First-principles data

* monoclinic HfO2, Hf-site Pd (Pd_Hf), charge -3, spin 1/2, about C1 symmetry, nucleus: Hf with 7 O at 1.95 to 2.29 Å, 3.67 Å from the atom with the most spin: HSE06 (remark: hardly checked against measurements for such a metal; the isotropic part lacks core polarization) isotropic hyperfine coupling constant of ¹⁷⁷Hf 4.46 MHz, axial part (A∥ − A_iso)/2 of the ¹⁷⁷Hf hyperfine tensor -0.36 MHz